DFT results

## C at a subsurface interstitial site of Al-terminated NiAl(100), 1.5 C nm⁻², minimum-energy subsurface site no deeper than 2.15 Å
BEEF-vdW on rescaled rev-vdW-DF2 geometries results
remark: the same calculation in rev-vdW-DF2 missed its lab check on pure metals; a host atom moved far off its site; metastable, as a structure with a displaced host atom lies lower
energy relative to C on the surface: 2.18 eV